Crystal & System & Theory & Remark & ⁷⁵As NQCC [MHz] & η_EFG \\
\hline
ZB GaAs & defect pair of O substituting for As and S substituting for As, charge +1, spin 1/2, about Cs symmetry, nucleus: As with 4 Ga at 2.45 to 2.47 Å, 10.12 Å from the atom with the most spin & HSE06 & this charge is never the stable one; rough, as it's sensitive to the k-mesh & -8.98 & 0.21 \\